According to r2SCAN, Ca$_2$In$_3$Sn [Pmm2, #25] has a lowest plasmon energy ħω_pl of 11.88 eV. According to r2SCAN, NbV$_5$C$_3$ [C2/m, #12] has a lowest plasmon energy ħω_pl of 12.91 eV and a hyperbolic window width of 0.00 eV. According to r²SCAN+rVV10, 1T-PdS2 [P-3m1] has a lowest plasmon energy ħω_pl of 4.24 eV and an optical transparency window width ΔE above the plasmon of 0.00 eV. According to r2SCAN, Pd2PtAg [Cmmm] has a lowest plasmon energy ħω_pl of 23.90 eV. At the r2SCAN level, Ni$_6$InAl [P4/mmm, #123] shows a lowest plasmon energy ħω_pl of 15.65 eV. According to r2SCAN, Mg$_6$ZnIn$_5$ [P2/m, #10] has a lowest plasmon energy ħω_pl of 11.56 eV. According to r2SCAN, SrCaPd [P2$_1$/c, #14] has a lowest plasmon energy ħω_pl of 6.63 eV and a hyperbolic window width of 0.00 eV. According to r2SCAN, NiAs-type AlAs has a lowest plasmon energy ħω_pl of 18.05 eV and a hyperbolic window width of 0.00 eV. At the r2SCAN level, Mg2Rh5AlB2 [P4/mbm] shows a lowest plasmon energy ħω_pl of 18.39 eV and a hyperbolic window width of 0.00 eV. According to r2SCAN, Ru2PdAl3 [P4/mmm] has a lowest plasmon energy ħω_pl of 20.45 eV and a hyperbolic window width of 0.00 eV. According to r2SCAN, Zr$_4$GaC$_3$ [P6$_3$/mmc, #194] has a lowest plasmon energy ħω_pl of 16.32 eV and a hyperbolic window width of 0.00 eV. At the r2SCAN level, ZrTaN [P4/nmm, #129] shows a lowest plasmon energy ħω_pl of 17.02 eV. At the r2SCAN level, LuPtIn [P-62m] shows a lowest plasmon energy ħω_pl of 12.08 eV and a hyperbolic window width of 0.00 eV. According to r2SCAN, Mn2CoB2 [Cmmm] has a lowest plasmon energy ħω_pl of 22.41 eV. At the r2SCAN level, WBe$_{22}$ [Fd-3m, #227] shows a lowest plasmon energy ħω_pl of 19.79 eV. At the r2SCAN level, AgAl [Pmmn, #59] shows a lowest plasmon energy ħω_pl of 13.40 eV. At the r2SCAN level, Tc2P3 [C2/m] shows a lowest plasmon energy ħω_pl of 23.12 eV and a hyperbolic window width of 0.01 eV. According to r2SCAN, Mg$_3$Rh$_4$Al [P4/mmm, #123] has a lowest plasmon energy ħω_pl of 16.03 eV. According to r2SCAN, Ta$_{10}$Nb [C2/m, #12] has a lowest plasmon energy ħω_pl of 20.20 eV. At the r2SCAN level, LaNi$_2$Cu$_3$ [P6/mmm, #191] shows a lowest plasmon energy ħω_pl of 7.30 eV. At the r2SCAN level, antiperovskite Mn3IrN [Pm-3m] shows a lowest plasmon energy ħω_pl of 20.17 eV. At the r2SCAN level, NdPt4In [F-43m] shows a lowest plasmon energy ħω_pl of 12.70 eV. At the r²SCAN+rVV10 level, Eu$_2$PI [R-3m, #166] shows a lowest plasmon energy ħω_pl of 12.01 eV and a hyperbolic window width of 0.00 eV. According to r2SCAN, Ca$_3$MgIn$_2$ [Cmmm, #65] has a lowest plasmon energy ħω_pl of 10.34 eV.